Task: estimate the DFT (r2SCAN) result for a Cu₆YGe₂(103) slab (P4/mmm, #123).
Answer: γ_surf 1.3 J m⁻²

Q: What does r2SCAN+rVV10 give for Hf(0001) in contact with C-terminated antiperovskite-structured Ti₃AlC(001)?
A: The interfacial cleavage energy is 3.80 J m⁻², the adhesion energy Wad (capped at twice the metal's surface energy) is 3.80 J m⁻², the Young contact angle θY is 41.1 deg and the equilibrium interface separation deq is 2.12 Å.

Q: What does r2SCAN+rVV10 with HSE06 band edges give for Fm-3m K2Pt(110) on Fd-3m Ca2Ta2O7(110)?
A: The Ev(K₂Pt) - Ev(Ca₂Ta₂O₇) is 2.10 eV and the Ec(K₂Pt) - Ec(Ca₂Ta₂O₇) is 0.214 eV.

Task: estimate the DFT (r2SCAN) result for the HfO₂–Zr₃Ag interface (remark: a learned potential made the glass; this method failed a lab check: effective work function on HfO₂).
Answer: effective work function 3.53 eV

Q: What does r2SCAN+rVV10 give for a TiAl₃(112)/CaMoO₄(001) stack?
A: The minimum atom–atom distance between film and substrate is 1.81 Å and the interface dipole potential is -0.105 eV.

Task: estimate the r2SCAN+rVV10 result for Fm-3m Ag(111) on R-3m Ba3Nb2O8(0001), fit 2.
Answer: minimum atom–atom distance between film and substrate 2.81 Å and interface dipole potential 2.15 eV

Task: estimate the r2SCAN+rVV10 with HSE06 band edges result for a PtGe₂(101)/HfSiO₄(100) stack (remark: this method failed a lab check: a barrier's change between two metals on one substrate).
Answer: n-type Schottky barrier 2.65 eV and p-type Schottky barrier 4.64 eV

Q: What does DFT (r2SCAN) give for a TiLaGe₃(0001) slab (P6₃/mmc, #194)?
A: The γ_surf is 1.3 J m⁻².

Task: estimate the r2SCAN+rVV10 result for Pnma IrSi(101) on C2/m CuAl(11-2).
Answer: work of separation (WoS) 2.84 J m⁻², minimum atom–atom distance between film and substrate 2.30 Å and work function of IrSi minus that of CuAl 0.805 eV

Q: What does r2SCAN+rVV10 give for a Ta₂C(011̄1)/Cu₂CdSiTe₄(103) stack?
A: The minimum atom–atom distance between film and substrate is 1.97 Å and the interface dipole potential is -0.0782 eV.

Q: What does r2SCAN+rVV10 give for an YPd₃(111)/Ba₃P₂O₈(0001) stack?
A: The minimum atom–atom distance between film and substrate is 2.38 Å and the interface dipole potential is 2.79 eV.

Q: What does r2SCAN+rVV10 give for a ZrGe(010)/TiC(100) stack?
A: The work of separation (WoS) is 2.08 J m⁻², the minimum atom–atom distance between film and substrate is 2.06 Å and the work function of ZrGe minus that of TiC is -1.07 eV.

Task: estimate the r2SCAN+rVV10 result for Fm-3m TbAs(100) on Fm-3m LaN(100) (remark: this method failed a lab check: work of separation).
Answer: work of separation (WoS) 0.790 J m⁻²

Q: What does DFT (r2SCAN) give for Y₂Si (I4/mmm, #139) (remark: the magnetic order is undecided)?
A: The largest site-resolved magnetic moment is 0.12 μ_B, the μ0M is 0.07 T, the abs(P(EF)) is 16 % and the ferromagnetic stabilization energy relative to the lowest competing magnetic order is 3 meV per magnetic atom.

Q: What does r2SCAN+rVV10 give for a Ti₃AlC₂(0001)/bcc W(110) stack, coincidence cell 2?
A: The work of separation (WoS) is 5.58 J m⁻², the minimum atom–atom distance between film and substrate is 2.75 Å and the work function of Ti₃AlC₂ minus that of W is -0.120 eV.

Q: What does r2SCAN+rVV10 with HSE06 band edges give for the MnTiO₃(011̄2)/Ge₂ON₂(100) heterojunction, coincidence cell 2?
A: The Ev(MnTiO₃) - Ev(Ge₂ON₂) is 1.03 eV and the Ec(MnTiO₃) - Ec(Ge₂ON₂) is -0.0771 eV.